When Mg2CuInSe4 (P1) (P1 ordering, 50% unlike pairs) is calculated with PBEsol, the E_rel (reference: Cm ordering, 46% unlike pairs) is 8.162 meV per atom.